Calculated properties

amorphous InGaZnO4 cooled from the melt at 3 K/ps, O atom (bonded to 1 Ga and 3 Zn; 3.72 Å from the defect) at interstitial H (charge +1; as a hydroxyl; nearest metals Zn at 2.4 Å, In at 2.6 Å, In at 2.7 Å, In at 2.8 Å and In at 2.8 Å) by DFT (r2SCAN) (remark: such values missed their lab check; a learned potential made the glass) → C_Q(¹⁷O) 3.24 MHz, electric-field-gradient (EFG) asymmetry η 0.50